## atomic boron (one atom) on a free-standing pristine two-layer sheet of hexagonal SiO2
transition-state theory on HSE06-D3(BJ) on r2SCAN+rVV10 geometries results
remark: not checked against measurements; rough, by a factor of ten or more; no tunnelling
log10 of the jump frequency in s⁻¹ from the landing site over the through-membrane barrier at 25 °C: 8.5
log10 of the jump frequency in s⁻¹ from the landing site over the through-membrane barrier at 400 °C: 10.6